{"compound": "tetragonal Ba2FePbN6", "space_group": "P4/mmm", "method": "PBEsol", "crystal density [g/cm^3]": 7.059, "avg. NN distance r_NN [angstrom]": 2.142, "a [angstrom]": 4.202, "cell parameter along the c axis [angstrom]": 8.283, "mean first-shell distance at the N site [angstrom]": 2.022}
{"compound": "Hf3Zr3Ge2Si", "space_group": "P-62m", "method": "r2SCAN", "crystal density [g/cm^3]": 9.212, "avg. NN distance r_NN [angstrom]": 2.779, "a [angstrom]": 7.374, "cell parameter along the c axis [angstrom]": 3.760, "Zr-site bond length averaged over the 12 nearest neighbours [angstrom]": 3.044}
{"compound": "orthorhombic Ni6Al5Ge", "space_group": "Cmmm", "method": "r2SCAN", "crystal density [g/cm^3]": 6.573, "avg. NN distance r_NN [angstrom]": 2.468, "a [angstrom]": 4.049, "unit-cell edge length b [angstrom]": 12.15, "cell parameter along the c axis [angstrom]": 5.749, "Ge-site bond length averaged over the 8 nearest neighbours [angstrom]": 2.464}
{"compound": "monoclinic CaTeF6", "space_group": "C2/m", "method": "PBEsol", "crystal density [g/cm^3]": 2.893, "avg. NN distance r_NN [angstrom]": 2.118, "a [angstrom]": 10.57, "unit-cell edge length b [angstrom]": 6.141, "cell parameter along the c axis [angstrom]": 6.102, "conventional-cell β [degrees]": 125.3}
{"compound": "orthorhombic Mn2Co2PdPt5Ni6", "space_group": "Fmm2", "method": "r2SCAN", "crystal density [g/cm^3]": 13.30, "avg. NN distance r_NN [angstrom]": 2.565, "a [angstrom]": 7.306, "unit-cell edge length b [angstrom]": 7.521, "cell parameter along the c axis [angstrom]": 15.11, "Co-site bond length averaged over the 12 nearest neighbours [angstrom]": 2.586}
{"compound": "MgIn2SiN4", "space_group": "I-42m", "method": "r2SCAN", "crystal density [g/cm^3]": 5.420, "avg. NN distance r_NN [angstrom]": 1.905, "a [angstrom]": 4.785, "cell parameter along the c axis [angstrom]": 9.044, "Si-site bond length averaged over the 4 nearest neighbours [angstrom]": 1.764}
{"compound": "cubic HfNbMnFe", "space_group": "F-43m", "method": "PBEsol", "crystal density [g/cm^3]": 11.01, "avg. NN distance r_NN [angstrom]": 2.655, "a [angstrom]": 6.132, "Hf-site bond length averaged over the 8 nearest neighbours [angstrom]": 2.655}
{"compound": "cubic La3Li3Bi4", "space_group": "I-43d", "method": "PBEsol", "crystal density [g/cm^3]": 8.245, "avg. NN distance r_NN [angstrom]": 2.885, "a [angstrom]": 10.09, "Li-site bond length averaged over the 8 nearest neighbours [angstrom]": 2.943}
{"compound": "orthorhombic CsPbBr3", "method": "PBEsol", "crystal density [g/cm^3]": 5.242, "avg. NN distance r_NN [angstrom]": 3.087, "a [angstrom]": 9.689, "unit-cell edge length b [angstrom]": 4.547, "cell parameter along the c axis [angstrom]": 16.67, "shortest distance between lead and a neighbouring atom [angstrom]": 2.860, "lab value": "density = 4.86 g/cm³ (orthorhombic), a = 5.874 Å (perovskite, on the paper's own axes)"}
{"compound": "rhombohedral PtCo2CuAl4", "space_group": "R-3m", "method": "r2SCAN", "crystal density [g/cm^3]": 8.102, "avg. NN distance r_NN [angstrom]": 2.492, "a [angstrom]": 4.122, "cell parameter along the c axis [angstrom]": 20.25, "Pt-site bond length averaged over the 8 nearest neighbours [angstrom]": 2.558}
{"compound": "SrBaZrVO6", "space_group": "F-43m", "method": "r2SCAN", "crystal density [g/cm^3]": 5.870, "avg. NN distance r_NN [angstrom]": 2.137, "a [angstrom]": 8.062, "Ba-site bond length averaged over the 12 nearest neighbours [angstrom]": 2.851}
{"compound": "monoclinic Si4Ge7C5", "space_group": "Pm", "method": "r2SCAN", "crystal density [g/cm^3]": 4.471, "avg. NN distance r_NN [angstrom]": 1.966, "a [angstrom]": 5.225, "unit-cell edge length b [angstrom]": 3.146, "cell parameter along the c axis [angstrom]": 15.59, "conventional-cell β [degrees]": 99.37}